With PBEsol, we obtain for the (0001) surface of alpha-quartz GeO2 in P3221 (5.7 Å film) a mean nearest-neighbour distance of 1.701 Å, a height difference between the highest and lowest nuclei in the film of 4.826 Å and a smallest interatomic separation of 1.632 Å.
Calculations on a RuIrCo(100) slab in #44 (5.4 Å thick film) with PBE yield a mean nearest-neighbour distance of 2.506 Å, a height difference between the highest and lowest nuclei in the film of 3.729 Å and a smallest interatomic separation of 2.490 Å.
With PBEsol, we obtain for a NiCuAl3(11-20) slab in #156 (6.1 Å thick film) a mean nearest-neighbour distance of 2.412 Å, a height difference between the highest and lowest nuclei in the film of 4.198 Å and a smallest interatomic separation of 2.347 Å.
With PBEsol, we obtain for a L12 Mg3Sn(111) slab (12.8 Å thick film) a mean nearest-neighbour distance of 3.113 Å, a height difference between the highest and lowest nuclei in the film of 10.30 Å and a smallest interatomic separation of 3.103 Å.
With PBE, we obtain for a Ni3Al2Sb2(010) slab in #8 (9.8 Å thick film) a mean nearest-neighbour distance of 2.478 Å, a height difference between the highest and lowest nuclei in the film of 8.408 Å and a smallest interatomic separation of 2.389 Å.
Calculations on a ZrTiN2(110) slab in #123 (11.1 Å thick film) with PBE yield a mean nearest-neighbour distance of 2.165 Å, a height difference between the highest and lowest nuclei in the film of 9.037 Å and a smallest interatomic separation of 2.051 Å.
With LDA, we obtain for a two-dimensional (2D) nanosheet of Ge4S4Te3Se a mean nearest-neighbour distance of 2.504 Å, a vertical height h between the lowest and highest atoms of 3.276 Å, a cell parameter a of 6.977 Å, an average distance between Se and its 3 nearest neighbours of 2.507 Å and an average distance between Te and its 3 nearest neighbours of 2.819 Å.
With PBE+D3(BJ), we obtain for a two-dimensional (2D) nanosheet of BiSbSe2Te in #160 (3-layer slab) a mean nearest-neighbour distance of 2.903 Å, a vertical height h between the lowest and highest atoms of 26.49 Å and a mean interlayer spacing ⟨d⟩ of 9.631 Å.
With PBEsol, we obtain for a WTiC2(11-20) slab in #187 (5.4 Å thick film) a mean nearest-neighbour distance of 2.019 Å, a height difference between the highest and lowest nuclei in the film of 4.195 Å and a smallest interatomic separation of 1.938 Å.
Calculations on a Ca3S2Se(11-20) slab in #187 (10.0 Å thick film) with r2SCAN yield a mean nearest-neighbour distance of 2.756 Å, a height difference between the highest and lowest nuclei in the film of 8.418 Å and a smallest interatomic separation of 2.660 Å.
With PBEsol, we obtain for a MgV2O6(110) slab in #12 (13.0 Å thick film) a mean nearest-neighbour distance of 1.725 Å, a height difference between the highest and lowest nuclei in the film of 12.24 Å and a smallest interatomic separation of 1.631 Å.
With PBEsol, we obtain for a Pd3Ni(001) slab in #15 (6.6 Å thick film) a mean nearest-neighbour distance of 2.583 Å, a height difference between the highest and lowest nuclei in the film of 4.531 Å and a smallest interatomic separation of 2.520 Å.
With PBE+D3(BJ), we obtain for a two-dimensional (2D) nanosheet of BiSb3Se2Te4 in #6 (2-layer slab) a mean nearest-neighbour distance of 2.978 Å, a vertical height h between the lowest and highest atoms of 17.01 Å and a mean interlayer spacing ⟨d⟩ of 9.879 Å.
With PBEsol, we obtain for the (110) surface of Sc2GaAlN4 in P4/mmm (10.8 Å film) a mean nearest-neighbour distance of 2.083 Å, a height difference between the highest and lowest nuclei in the film of 8.704 Å and a smallest interatomic separation of 1.986 Å.
With PBE, we obtain for a thin (10-10)-oriented layer of LiAuSn (approximately 8 Å thick, with Zn on the outermost Sn sites) a mean nearest-neighbour distance of 2.761 Å, a vertical height h between the lowest and highest atoms of 6.841 Å and a minimum distance d_min from a substitution site to any atom in the rest of the slab of 2.590 Å.
With PBEsol, we obtain for an Al2CO(11-20) slab in #187 (5.2 Å thick film) a mean nearest-neighbour distance of 1.934 Å, a height difference between the highest and lowest nuclei in the film of 3.676 Å and a smallest interatomic separation of 1.914 Å.
With PBEsol, we obtain for an AgCuClBr(11-20) slab in #156 (6.0 Å thick film) a mean nearest-neighbour distance of 2.371 Å, a height difference between the highest and lowest nuclei in the film of 4.327 Å and a smallest interatomic separation of 2.268 Å.
Calculations on a GeSiCSn(11-20) slab in #156 (3.7 Å thick film) with PBEsol yield a mean nearest-neighbour distance of 1.996 Å, a height difference between the highest and lowest nuclei in the film of 2.922 Å and a smallest interatomic separation of 1.776 Å.
With PBEsol, we obtain for a corundum-type Ti2O3(0001) slab in #167 (9.3 Å thick film) a mean nearest-neighbour distance of 1.925 Å, a height difference between the highest and lowest nuclei in the film of 7.901 Å and a smallest interatomic separation of 1.818 Å.
With r2SCAN, we obtain for a ThAgPO(100) slab in #129 (9.9 Å thick film) a mean nearest-neighbour distance of 2.438 Å, a height difference between the highest and lowest nuclei in the film of 8.047 Å and a smallest interatomic separation of 2.193 Å.
With PBEsol, we obtain for a TiTaSi4(010) slab in #38 (5.3 Å thick film) a mean nearest-neighbour distance of 2.485 Å, a height difference between the highest and lowest nuclei in the film of 3.823 Å and a smallest interatomic separation of 2.387 Å.
Calculations on a L12 VIr3(111) slab (6.6 Å thick film) with PBEsol yield a mean nearest-neighbour distance of 2.607 Å, a height difference between the highest and lowest nuclei in the film of 4.247 Å and a smallest interatomic separation of 2.606 Å.
With LDA, we obtain for the (100) surface of Mg2CdHg2S5 in I-4m2 (4.1 Å film) a mean nearest-neighbour distance of 2.394 Å and a smallest interatomic separation of 2.340 Å.
Calculations on a TaNi2(001) slab in #139 (15.6 Å thick film) with PBEsol yield a mean nearest-neighbour distance of 2.553 Å, a height difference between the highest and lowest nuclei in the film of 14.18 Å and a smallest interatomic separation of 2.538 Å.